DFT results

With r2SCAN+rVV10, we obtain for C₈H₄MnO₄ (P2/c) a mean Bader basin volume (Mn) of 10.0 Å³, a mean Bader basin volume (H) of 6.6 Å³, a mean Bader basin volume (C) of 9.3 Å³ and a mean Bader basin volume (O) of 14.3 Å³. With DFT (r2SCAN), we obtain for monoclinic rhenium dioxide a mean Bader basin volume (Re) of 10.8 Å³ and a mean Bader basin volume (O) of 10.8 Å³. With r2SCAN+U+rVV10, we obtain for Cs2MnVBr6 (Fm-3m) a mean Bader basin volume (Cs) of 36.2 Å³, a mean Bader basin volume (Mn) of 12.1 Å³, a mean Bader basin volume (V) of 12.5 Å³ and a mean Bader basin volume (Br) of 34.7 Å³. Calculations on Sc₆Sn₂C (Fm3̄m) with DFT (r2SCAN) yield a mean Bader basin volume (Sc) of 13.8 Å³, a mean Bader basin volume (Sn) of 41.0 Å³ and a mean Bader basin volume (C) of 17.5 Å³.